First-principles data

HSE06 hybrid DFT run on alpha-quartz silica, complex formed by Hf replacing Si and an O vacancy, charge -1, spin 1/2, about C1 symmetry, nucleus: Si with 3 O at 1.68 Å and 1 Hf at 2.62 Å, 2.62 Å from the atom with the most spin (remark: a lower, rearranged state exists; the isotropic part lacks core polarization) finished: ²⁹Si principal hyperfine coupling constant (smallest in magnitude) = 55.4 MHz, ²⁹Si principal hyperfine coupling constant (intermediate in magnitude) = 79.8 MHz, ²⁹Si HF tensor principal value Aii (largest in magnitude) = 89.1 MHz
HSE06 hybrid DFT run on diamond cubic Si (space group Fd-3m), Sb on Si's site next to a vacancy of Si, charge -2, spin 1/2, about D3d symmetry, nucleus: Si with 4 Si at 2.36 Å, 3.84 Å from the atom with the most spin, mean of 6 alike (remark: probably depends on the cell's size; sensitive to the k-mesh; rough, as it's sensitive to the k-mesh; the isotropic part lacks core polarization) finished: ²⁹Si principal hyperfine coupling constant (smallest in magnitude) = -4.20 MHz, ²⁹Si principal hyperfine coupling constant (intermediate in magnitude) = -4.27 MHz, ²⁹Si HF tensor principal value Aii (largest in magnitude) = -4.63 MHz